Computed values

formula; space group; case; theory; E_vac − E_VBM [eV]
(100)-oriented ZrNF surface; P21/c, No. 14; F-terminated, with Zr beneath, from the bulk band edges; r2SCAN meta-GGA; 7.96